First-principles data

HSE06 + Boltzmann transport with a constant mean free path gives BaAlGeF (P4/nmm) (r2SCAN structure) (remark: the same calculation in r2SCAN missed its lab check; it may really have a gap in this method; the mean Hall coefficient's sign depends on the scattering that is assumed; may not be converged; so anisotropic that a polycrystal's value can lie far from the mean; numerically unsure, as it hardly conducts in one direction) a low-field Hall coefficient R0 for H ∥ a at T = 295 K of 163 ×10⁻¹⁰ m³/C, an ordinary part of the weak-field Hall coefficient at 295 K for H//c (RH < 0 if electron-like) of 21.8 ×10⁻¹⁰ m³/C and a direction-averaged ordinary low-field Hall coefficient RH at 295 K (negative for electrons) of 116 ×10⁻¹⁰ m³/C.
r2SCAN + Boltzmann transport with electron-phonon scattering predicts that cubic Li2AgAl (F-43m) (remark: this method missed its lab check on Hall coefficients for a constant mean free path) has an ordinary RH at 295 K (low-field limit, negative if electron-like) of 0.911 ×10⁻¹⁰ m³/C and a μ_Hall (T = 295 K, e-ph scattering only) of 14 cm² V⁻¹ s⁻¹.
r2SCAN + Boltzmann transport with a constant relaxation time gives tetragonal LuAg2 (I4/mmm) (DFT-r2SCAN optimised crystal structure) (remark: this method missed its lab check on Hall coefficients for a constant mean free path) a low-field Hall coefficient R0 for H ∥ a at T = 295 K of -3.71 ×10⁻¹⁰ m³/C, an ordinary part of the weak-field Hall coefficient at 295 K for H//c (RH < 0 if electron-like) of 0.672 ×10⁻¹⁰ m³/C and a direction-averaged ordinary low-field Hall coefficient RH at 295 K (negative for electrons) of -2.25 ×10⁻¹⁰ m³/C.
HSE06 + Boltzmann transport with a constant relaxation time predicts that π-phase Mg3FeAl9Si5 (DFT-r2SCAN optimised crystal structure) (remark: the same calculation in r2SCAN missed its lab check on Hall coefficients for a constant mean free path) has a low-field Hall coefficient R0 for H ∥ a at T = 295 K of 2.77 ×10⁻¹⁰ m³/C, an ordinary part of the weak-field Hall coefficient at 295 K for H//c (RH < 0 if electron-like) of -10.4 ×10⁻¹⁰ m³/C and a direction-averaged ordinary low-field Hall coefficient RH at 295 K (negative for electrons) of -1.63 ×10⁻¹⁰ m³/C.